DFT-PBEsol predicts that a 2:1 CN:Cl mixed monolayer on the silicon face of cubic (3C) SiC(111) has a grafting energy of -0.000124 eV per site.
LDA predicts that ⅓ F + ⅓ H + ⅓ OLi on Si(111) at −3% strain has a grafting energy of -0.898 eV per site and an ionisation potential of 3.37 eV.
DFT-PBEsol predicts that F on strained Si(111) (ε = +1.2%) has a grafting energy of -0.802 eV per site.
DFT-PBEsol gives zinc-blende SiC(111) (C face, θ_H = ⅔ ML, θ_F = ⅓ ML) under an applied strain of +2% a grafting energy of 0.482 eV per site.